With r2SCAN+rVV10, we obtain for monoclinic (P21/c) Hf0.5Zr0.5O2 with In on 12.5% of the cation sites and compensating vacancies on 3.12% of the O sites (stress-free, one quasi-random Hf14Zr14In4O62 cell) a theoretical density of 7.754 g/cm3 and an effective polar phonon frequency ω_eff of 342 1/cm.

Calculations on the etch reaction AlF3(s) + 3 Hhfac(g) → Al(hfac)3(g) + 3 HF(g) of solid AlF3 (R-3c) with RPBE//r2SCAN+rVV10 (remark: only r2SCAN+rVV10 has a lab check's verdict) yield an energy of the overall reaction per atom removed of 1.35 eV.

Calculations on a Si dangling bond (backed by three Si, a model of the Pb1 centre) near the interface of SiO2/Si(001) (model 3) (1.1 Å into the Si from interface 1) with HISS (remark: one site in one model; shallow levels aren't counted) yield an equilibrium trap charge state with EF at Ev of Si of 1 e and a thermodynamically stable charge state for EF at the Si CBM of 0.00 e.

Calculations on SiMe2Cl2 adsorbed on bare Ir(111) (coverage 0.98 per nm², reacted: split into SiC2H6Cl (on Ir) and Cl (on Ir), 1 Si-Cl bond opened) with rev-vdW-DF2 (remark: the same calculation in r2SCAN+rVV10 missed its lab check; other products may be lower) yield an adsorption energy with surface reaction, referenced to the gas-phase molecule (exothermic negative) of -1.59 eV.

With r2SCAN+rVV10, we obtain for the reaction Si-O + HF → Si-F + H-O of one molecule with one Si-O bond in MgSiO3 in non-crystalline form (at one 1.61 Å bond picked as typical, with the attacked Si bonded to 4 O, and the leaving O to 2 Si and 1 Mg at angles of 126° and 130° to the bond) (remark: barely checked against measurements; a learned potential made the glass; other bonds change too; probably about 0.2 eV too low, to judge by coupled cluster on molecules; the search is unsure in glasses with a metal; the attacked bond doesn't fully break; a higher saddle may lie on the way) an energy of the activated complex relative to the free gas and the bare glass of 1.22 eV.

With RPBE//r2SCAN+rVV10, we obtain for the reaction Pb (adatom) + Si (top layer) → Pb (top layer) + Si (adatom) (incorporation of an adatom) on clean Si(001)-(2×1) under −1.5% biaxial strain (2.29 nm² cell) (remark: not checked against measurements) a reaction energy for incorporation (negative = exothermic) of 0.43 eV.

With r2SCAN + Boltzmann transport with a constant mean free path, we obtain for Al4Li9 (C2/m, #12) (r2SCAN structure, axes b < c < a) (remark: this method missed its lab check; a component's sign depends on the scattering that is assumed; the bands' parts of the mean Hall coefficient nearly cancel, so unequal scattering could change even its sign) a low-field ordinary Hall constant at 295 K, averaged over field directions (positive if hole-like) of -0.460 ×10⁻¹⁰ m³/C.

With RPBE on rescaled r2SCAN geometries, we obtain for a free-standing 0.75 nm diameter [111] nanowire of RhSi (P213) (28 atoms per repeat, as Rh14Si14, 300 K, current along the wire) (remark: not checked against measurements; partly reconstructed from the ideal cut; gapped, so only thermal carriers conduct and the value is very unsure) a ballistic Landauer conductance of 0.212 G₀, a specific ballistic conductance Gb/A of 0.0361 ×10¹⁵ S/m², a ballistic conductance per unit area normalised by its bulk value of 0.344 and a ratio of electrical conductivity to that of the bulk for a common constant relaxation time of 0.115.